DFT results

According to WC, monoclinic Al4CoNi (P2/m) has a calculated electronic band gap of 0.0 eV.
According to GW (G0W0@r²SCAN), orthorhombic HIIn (Immm) has a calculated electronic band gap of 2.6 eV.
At the HSE06 level, rhombohedral F2HTl (R-3m) (under uniaxial strain of -1% in the [0001] direction) shows a calculated electronic band gap of 4.8 eV.
At the HSE06 level, rhombohedral AuNiO2 (R-3m) shows a calculated electronic band gap of 0.0 eV.
According to PBEsol+D3, chalcopyrite CuInSe2 (I-42d) has a calculated electronic band gap of 0.0 eV. In experiments on it, the band gap is 1.02 eV (chalcopyrite, 300 K).
At the PBEsol level, monoclinic Cd2GaNaS3Se (Cm) shows a calculated electronic band gap of 1.5 eV.
According to MGGAC, rhombohedral Al3As5BIn (R3m) has a calculated electronic band gap of 0.3 eV.
At the LDA level, cubic CoRuTaZn (F-43m) shows a calculated electronic band gap of 0.0 eV.
According to WC, cubic Cl6Rb2S (Fm-3m) (+1% strain along the [111] axis, no transverse cell relaxation) has a calculated electronic band gap of 2.2 eV.
At the vdW-DF3-opt1 level, monoclinic Cu2MgSeSnTe3 (Cm) (remark: doubtful: the gap is so narrow that the bands may be crossed or inverted) shows a calculated electronic band gap of 0.0 eV.
At the HSE12s level, tetragonal BaCaPdSr2 (P4/mmm) shows a calculated electronic band gap of 0.0 eV.
At the HSE06 level, Mg2Hg4Se5S (Cm) (+1.5% biaxial strain in the (100) plane, other dimensions held) shows a calculated electronic band gap of 1.0 eV.
At the r²SCAN level, Sn2ReMoS8 (P3m1) shows a calculated electronic band gap of 0.0 eV.
At the HISS level, monoclinic Be2Hg2S3Se (Pm) shows a calculated electronic band gap of 2.4 eV.
According to HSE06, orthorhombic Ba3SeTe2 (Immm) has a calculated electronic band gap of 2.4 eV.
At the vdW-DF-cx level, rhombohedral ordered AlAs0.5Sb0.5 (R3m) shows a calculated electronic band gap of 0.6 eV.
According to HISS+SOC, monoclinic Al4As4GaInP2 (Cm) (lattice parameters set to InGaAl4P2Sb4 values) has a calculated electronic band gap of 1.6 eV.
At the CAM-B3LYP level, orthorhombic cadmium selenate (Pmn2_1) (lattice parameters set to MgSeO4 values) shows a calculated electronic band gap of 7.5 eV.
According to PBEsol+DMFT, cubic AuMg2Rh (Fm-3m) (lattice parameters set to Mg2AuAg values) has a calculated electronic band gap of 0.0 eV.
At the HSE06 level, monoclinic Au2CaMg (C2/m) shows a calculated electronic band gap of 0.0 eV.
At the PBE0 level, wurtzite beryllium oxide (-1.5% (11-20) biaxial strain) shows a calculated electronic band gap of 10.5 eV. Experiment gives unstrained BeO (P63mc) a band gap of 10.5 eV (300 K, average over anisotropy).
At the r²SCAN level, cubic HfMo (Fd-3m) shows a calculated electronic band gap of 0.0 eV.
According to GW (G0W0@HSE06), tetragonal AsLa2NbO8 (I-4m2) (+2% (100) biaxial strain) has a calculated electronic band gap of 6.9 eV.
According to HSE06, Ni2Au (Fd-3m) has a calculated electronic band gap of 0.0 eV.